Computed values

HfScB₄ (space group Immm) / r2SCAN / resistivity ρ at 300 K 7 μΩ-cm